Simulation summary

r²SCAN+rVV10 predicts that As3Sn2Zn [Cc, No. 9] has a NN Zn–As separation of 2.47 Å and a NN Sn–As separation of 2.63 Å.
r2SCAN predicts that Na3Rh2Se6U [C2/m, No. 12] has a NN Rh–Se separation of 2.56 Å, a NN Na–Se separation of 2.84 Å and a NN U–Se separation of 2.84 Å.
r²SCAN+U predicts that Mg30CoFeO32 [P4/mmm] has a NN Mg–O separation of 2.05 Å, a NN Co–O separation of 2.13 Å and a NN Fe–O separation of 2.13 Å.
r²SCAN+rVV10 predicts that Ca5Cl12Sn [C2/m, No. 12] has a NN Ca–Cl separation of 2.74 Å and a NN Sn–Cl separation of 2.84 Å.
r2SCAN gives Rb3NpF6 [P21/c] a NN Np–F separation of 2.30 Å and a NN Rb–F separation of 2.71 Å.
r2SCAN predicts that GaHfV [Imma, No. 74] has a V–V nearest-neighbor distance of 2.58 Å, a NN V–Ga separation of 2.62 Å and a NN Hf–V separation of 3.01 Å.
r2SCAN gives Co3Se2Te2 [C2/m, No. 12] a NN Co–Se separation of 2.35 Å and a NN Co–Te separation of 2.61 Å.
r2SCAN predicts that LaPtCuGa5 [Imm2] has a NN Cu–Ga separation of 2.33 Å, a NN Pt–Ga separation of 2.44 Å and a NN La–Cu separation of 3.22 Å.